tetragonal Ca2Pd2Sr (space group P4/mbm) by HLE17 => DOS near EF (about ±0.4 eV) 0.460 states/eV per atom